Calculated properties

| Crystal | Space group | Functional | G-modulus [GPa] | Elastic modulus (E) [GPa] | Poisson coefficient | Theoretical density [g/cm^3] | K [GPa] | Ranganathan–Ostoja-Starzewski anisotropy index |
|---|---|---|---|---|---|---|---|---|
| Zr5CoBi3 | P6_3/mcm | r2SCAN meta-GGA | 58.2 | 147 | 0.27 | 9.61 | 106 | 0.08 |
| CsPO2N2H4 | P4_32_12 | r2SCAN meta-GGA | 12.2 | 31.1 | 0.27 | 3.12 | 22.5 | 0.42 |
| Zr2Fe5B4 | Fmmm | r2SCAN meta-GGA | 84.6 | 221 | 0.30 | 6.92 | 183 | 1.8 |
| AgHg2AlSe4 | I-42m | r2SCAN+rVV10 | 14.2 | 39.2 | 0.38 | 6.66 | 56.4 | 1.1 |
| Ba2ScTaSe6 | Fm-3m | r2SCAN+rVV10 | 32.7 | 84.1 | 0.29 | 5.93 | 66.1 | 0.13 |
| YMg4Pt5 | P4/mmm | r2SCAN meta-GGA | 28.1 | 78.4 | 0.40 | 11.5 | 126 | 24 |
| Ba2CaSnS4 | P2/m | r2SCAN+rVV10 | 28.5 | 72.6 | 0.27 | 4.16 | 53.1 | 1.1 |
| LaCoAsO6 | C2 | r2SCAN+U | 65.4 | 173 | 0.32 | 5.65 | 162 | 1.2 |
| Ca6AuGa5 | Cmmm | r2SCAN meta-GGA | 23.6 | 60.1 | 0.27 | 4.50 | 44.2 | 2.4 |
| BaLaPd2As2 | P-3m1 | r2SCAN meta-GGA | 34.5 | 90.4 | 0.31 | 7.27 | 76.9 | 0.27 |
| Zr2CuAuGa2 | P3m1 | r2SCAN meta-GGA | 75.0 | 190 | 0.26 | 9.17 | 132 | 0.20 |
| ZrPdPt | Cmcm | r2SCAN meta-GGA | 48.8 | 135 | 0.38 | 12.5 | 183 | 1.3 |
| Y3N2S | P-3m1 | r2SCAN meta-GGA | 96.3 | 234 | 0.22 | 5.42 | 137 | 0.08 |
| ScZn2Ga3 | Cmmm | r2SCAN meta-GGA | 51.5 | 129 | 0.25 | 6.55 | 85.2 | 0.04 |
| Zr4CSe5 | C2/m | r2SCAN meta-GGA | 49.3 | 119 | 0.21 | 5.96 | 67.7 | 0.29 |
| BaY4Si5O17 | P2_1/m | r2SCAN meta-GGA | 53.5 | 139 | 0.30 | 4.16 | 115 | 0.75 |